First-principles data

| formula | case | method | remark | Arrhenius activation energy referenced to the adsorbed state at 250 °C [eV] | log10 of the forward rate constant from the adsorbed state (s⁻¹) at 250 °C | log10 k$_{r}$ (reverse reaction, k$_{r}$ in s⁻¹) at 250 °C | log10 of the one-way (forward) rate per site in s⁻¹ at 250 °C, with no reverse reaction |
|---|---|---|---|---|---|---|---|
| hydroxylated monoclinic HfO2(-111), with 2.3 terminal OH and 2.3 bridging OH per nm² | reaction Ru(dmbd)(CO)3 → RuC9H10O3* (in which the surface's O-H bond parts; Ru(dmbd)(CO)3 = tricarbonyl(2,3-dimethylbutadiene)ruthenium), 1.31 nm² cell, gas at 10 Pa | transition-state theory on ωB97M-V//r2SCAN+rVV10 | r2SCAN+rVV10 missed its lab check on sticking probabilities | 0.91 | 3.0 | 6.2 | -2.1 |